A neutral missing Hf atom in AlPtFeHf [F-43m] (vs. pure elements, 32 atoms/cell) was studied in r2SCAN, where its defect formation energy equals 2.0 eV. Within HSE06, the (0 1 0) surface plane of Cu2MgSiSe3Te [Cm] (8.2 Å slab) is found to have a calculated energy band gap of 2.6 eV. Within HSE06, a neutral missing Cd atom (site 1 of 3) in Cd3PbSe2Te2 [Pm] (32 atoms/cell) is found to have an average outward breathing displacement of the defect's nearest neighbours of -0.348 Å and a maximum atomic displacement in the host lattice of 1.235 Å. A neutral Nb antisite on the Mo site in MoV2Nb [P4/mmm] (32 atoms/cell) was studied in r2SCAN, where its average outward breathing displacement of the defect's nearest neighbours equals 0.040 Å and its maximum atomic displacement in the host lattice equals 0.040 Å.